Computed values

rutile magnesium fluoride, selenium replacing fluorine (Se_F) by DFT-r2SCAN → d_NN(Se–F) at q = +2 1.98 Å, Se off-site displacement, q = +2 1.44 Å, d_NN(Se–F) at q = +1 2.45 Å, Se off-site displacement, q = +1 0.67 Å, d_NN(Se–Mg) at q = -1 2.34 Å, Se off-site displacement, q = -1 0.70 Å